Calculated properties

DFT (r2SCAN) predicts that Mo$_3$S$_4$Se$_2$ in Cm, monoclinic has a near-Fermi-level density of states (DOS, window half-width ≈ 0.2 eV) of 0.391 states/eV per atom.